Calculated properties

| Crystal | Functional | Remark | Activation barrier from the adsorbed reactant [eV] |
|---|---|---|---|
| the reaction CHOH* → HCO* + H* on Co/Si-terminated CoSi2(110) | rev-vdW-DF2 | this method missed its lab check | 0.53 |